Simulation summary

In-doped layered hexagonal AlN (8.33% of cation sites, layers held flat), epitaxially strained to the (0001) plane of the wurtzite phase at +2% biaxial strain, single Al44In4N48 SQS / r²SCAN+rVV10 / cell volume normalised by the number of cation sites: 19.56 Å³ / axial ratio: 1.377 / average biaxial film stress σf (compressive negative): -19.3 GPa